First-principles data

[DFT-r2SCAN] Pd3Au4In (Immm): V_zz(In) = 3.81 ×10²¹ V/m², quadrupole asymmetry parameter for indium = 0.42, size of the In NMR quadrupolar coupling C_Q = 71.0 MHz, highest nuclear quadrupole resonance frequency of indium = 11.7 MHz
[r²SCAN shifted to the HSE06 gap] PdNa6P2 (R-3m): computed energy difference ΔE (absorption onset minus band gap) = 0.43 eV, E_onset (direct absorption, α = 10/μm) = 1.90 eV, ideal solar cell efficiency for a 0.5 μm thick absorber with direct absorption only = 19.4 %